regular Si–Si bond near the Si(001)/SiO2 interface, 0.2 Å into the amorphous SiO2 from interface 2, total charge 0, reaction: Si-Si + HCl → Si-Cl + H-Si / RPBE (remark: one path at one site in one model; an end point may not be fully relaxed; more than one step, with one saddle converged; the path dips below its end; not checked against measurements) / reverse barrier: 0.75 eV
α-cristobalite SiO2(101) with 4.9 × 10¹⁴ F atoms per cm², etch step (*O)3SiF + CF3(g) → (*O)2SiF• + *OCF3 (CF3• breaking the Si-O back bond, from the O side), 1.63 nm² cell / HSE06-D3(BJ)//r2SCAN+rVV10 (remark: this method missed its lab check on barriers; other bonds change too; semilocal DFT tends to lower or remove radicals' barriers) / reverse barrier: 2.58 eV